RPBE run on (110) MoSi2-type ZnTi2 surface, 6.4 Å slab finished: E_vac − EF = 3.29 eV
PBEsol run on AgCoAl in I4mm, (100) surface, 4.3 Å film finished: E_vac − EF = 4.12 eV
PBEsol run on InLiO in P4/mmm, (110) surface, 8.6 Å film finished: E_vac − EF = 4.02 eV
LDA run on (010) FeTeS surface in P21/c, 8.9 Å slab (remark: doubtful) finished: E_vac − EF = 4.89 eV
r2SCAN run on (100) epsilon-Sn2Au surface, 3.5 Å slab finished: E_vac − EF = 4.52 eV
vdW-DF run on CoCuAl, (100) film, about 7 Å thick (remark: doubtful) finished: E_vac − EF = 4.10 eV
rev-vdW-DF2 run on ordered W0.5Mo0.5O3 in Amm2, sheet, 2-layer (remark: doubtful) finished: E_vac − EF = 8.14 eV
PW91 run on (010) NiPtV surface in Imm2, 11.0 Å slab finished: E_vac − EF = 4.58 eV
PBEsol run on (101) GaHf2 surface in I4/mcm, 10.4 Å slab finished: E_vac − EF = 3.78 eV
PBEsol+D3(BJ) run on (11-20) AlMg4Sb surface in R-3m, 9.4 Å slab finished: E_vac − EF = 3.69 eV
r2SCAN run on C2P2Te, sheet finished: E_vac − EF = 5.29 eV
LDA run on GeSSe, V_S^0 in a sheet, cell size N_atoms = 36 (remark: doubtful) finished: E_vac − EF = 5.29 eV
PBEsol run on ZrSiC2 in P63mc, (11-20) surface, 4.9 Å film finished: E_vac − EF = 3.56 eV
PBE run on (10-11) Re surface in P63/mmc, 8.7 Å slab finished: E_vac − EF = 4.81 eV; vs lab value: Re (hcp, P63/mmc): work function 5 eV (photoelectric)
PBE+D3(BJ) run on 3R-NbS2 in R3m, sheet, 1 layer finished: E_vac − EF = 6.03 eV
PBE run on auricupride (Cu3Au), (111) facet, 6.4 Å slab finished: E_vac − EF = 4.55 eV